compound  symmetry  system  theory  result  experiment
chalcopyrite cadmium silicon diphosphide  -  -1.6% uniaxial strain parallel to [110]  evGW0@PBEsol  calculated smallest direct gap 1.956 eV  unstrained CdSiP2 (chalcopyrite, I-42d): smallest direct gap = 2.75 eV (300 K, A, B, C transitions unresolved, electroreflectance)
Al₂Ga₄AsSb₅  #5  under biaxial strain of +1% in the (001) plane  HSE  calculated smallest direct gap 0.994 eV; hole mass (harmonic mean over directions) 0.128 m_e; energy relative to the unstrained cell 1.795 meV/atom; mean in-plane stress, positive in tension 1.092 GPa  -